the second intermediate in the aqueous cleavage of the Ge-Ge bond of GeH2(OH)-GeH3 (a cluster model of germanium) by water (helped by NH3), 3 further explicit waters, etchant at 1 mol/L, associative path; at this point: with the bond broken and a new group on the center by ωB97M-V/SMD//B3LYP-D4 -> IAO partial charge of the central Ge 1.16 e, IAO atomic charge on the departing Ge atom -0.39 e